According to r2SCAN, Hf2Ni2Hg (Cmmm) has a mean atomic volume of 16.9 Å³/atom. At the PBE level, Ta3W2Ni2Os (Pmma) shows a mean atomic volume of 15.3 Å³/atom. According to r2SCAN, LiCuBeGe (F-43m) has a mean atomic volume of 11.9 Å³/atom. According to r²SCAN+U, Li2NiTiO4 (P2/m) has a mean atomic volume of 9.0 Å³/atom.